r²SCAN+U run on triclinic cesium copper plutonium oxide (Cs2CuPu3O12) (P-1) finished: closest Pu–O contact distance = 1.81 Å, closest Cu–O contact distance = 1.92 Å, closest Cs–O contact distance = 3.17 Å
r2SCAN run on Nb5GaP2 (I4/mcm) finished: mean Nb Bader volume = 15.3 Å³, mean Ga Bader volume = 18.4 Å³, mean P Bader volume = 16.4 Å³
r2SCAN run on orthorhombic palladium bismuth phosphide (Pd8Bi2P) (Immm) (remark: metallic, and in good metals electrons carry most of the heat) finished: Pugh's ductility index (B/G) = 5.04, longitudinal sound velocity = 3.83 km/s, v_t = 1.52 km/s, Debye-averaged speed of sound = 1.72 km/s, characteristic Debye temperature Θ = 199 K, amorphous limit of the lattice thermal conductivity = 0.58 W/m·K
r2SCAN run on monoclinic gadolinium titanium oxide (Gd2TiO5) (P21/c) finished: m_h* (3° from c) = 4.3 mₑ, effective hole mass along a direction tilted 3° from the normal to the b–c plane = 7.9 mₑ, b-axis hole effective mass = 9.5 mₑ